* Fe2Na3O6 (#5): r²SCAN ΔH_f -1.53 eV atom⁻¹
* Gd2O5Rb3 (#10): r²SCAN calculated lowest direct bandgap 2.22 eV
* silver bismuth selenide (AgBiSe2) (#156): r2SCAN+rVV10 modulus of rigidity 10 GPa, Young's modulus 28 GPa
* C7Hf8 (#164), spin polarization neglected: r²SCAN theoretical density 12.58 g/cm³, atomization energy per atom 7.96 eV atom⁻¹, N(E_F) 0.29 per eV per atom
* Co4KSe4 (#65): r²SCAN largest site-resolved magnetic moment 2.13 Bohr magnetons, spontaneous magnetization 0.00 T, absolute value of the spin polarization at E_F 0.0 %, energy gain of the FM state over the most stable alternative spin configuration -18.5 meV per magnetic atom
* NiO3Sc (#146): r2SCAN+U+rVV10 volume per atom 10.1 Å^3/atom
* TbPd3In2 (P-3m1): PBE modulus of rigidity 27.3 GPa, Young's modulus 75 GPa
* Rh16Sc6Si7 (#225): r²SCAN ΔH_f -1.01 eV atom⁻¹